Mo₂As₂P (Imm2) was studied in PBEsol, where its formation energy equals -0.3 eV/atom.

Within rVV10, BiBr3 (R-3) is found to have a bulk modulus of 13 GPa.

The (100) surface of Pb4CdTe5 (C2/m) (11.6 Å film) was studied in HSE06, where its theoretical smallest direct gap equals 1.024 eV.

A neutral gold vacancy defect (next to 3 P) in ordered SrAuP₀.₅As₀.₅ (P6̄m2) (24-atom supercell, referenced to the pure elements) was studied in HSE06 (remark: doubtful: it includes the strain energy of another functional's geometry), where its formation energy equals 0.7 eV.